Simulation summary

Crystal, System, Method, Remark, AlF2 displacement along the outward normal at t = 67.79 fs [Å], AlF2 displacement along the outward normal at t = 86.89 fs [Å], AlF2 displacement along the outward normal at t = 113.53 fs [Å]
"rearranged form of amorphous Al2O3 with F, then modified (O replaced by 2 F: 0.9 per nm²)", "recoil ejection of AlF2 from the surface, kick along the outward normal to the group AlF2 as a whole, which has 2 Al-O bonds to the surface and whose Al lies 1.32 Å below the highest atom, 1.11 nm² cell at 0 K, one trajectory after a recoil of 15.64 eV", r2SCAN molecular dynamics, a learned potential made the glass, 3.52, 4.05, 4.52